Computed values

r²SCAN+rVV10 predicts that the reaction Cl* + SiMe3* → SiMe3Cl (ligand's removal by a reducing agent's fragment; following SiMe3Cl → SiMe3* + Cl*; the grafted Si is bonded to three Ru of the surface) on bare Ru(0001) (1.01 nm² cell) (remark: not checked against measurements) has a reaction energy (to the separated products) of 2.32 eV, a reaction energy (to the adsorbed products, before desorption) of 1.46 eV and a desorption energy of the gaseous product of 0.86 eV. rev-vdW-DF2 gives H$_2$O_ads + O_ads → 2 OH_ads on the (321) surface of molybdenum (remark: not checked against measurements) a reaction energy (each species adsorbed separately) of -0.94 eV.